{"formula": "V_O near the orthorhombic HfO2(100)/amorphous Al2O3 interface", "case": "4.6 Å into orthorhombic HfO2 from interface 2, site bonded to 3 Hf", "xc": "hybrid DFT (HSE06)", "remark": "one site in one model; shallow levels aren't counted", "lowest-energy charge state with the Fermi level at the valence-band maximum of orthorhombic HfO2 [e]": 2, "favored charge state at EF = EC of orthorhombic HfO2 [e]": -2}
{"formula": "interstitial H near the interface of orthorhombic HfO2(100) on amorphous SiO2", "case": "6.4 Å into the amorphous SiO2 from interface 1, bonded to 1 O at charge +1, bonded to 1 Si at charge -1", "xc": "hybrid DFT (HSE06)", "remark": "one site in one model; shallow levels aren't counted; its depth differs with its charge", "lowest-energy charge state with the Fermi level at the valence-band maximum of orthorhombic HfO2 [e]": 1, "favored charge state at EF = EC of orthorhombic HfO2 [e]": -1}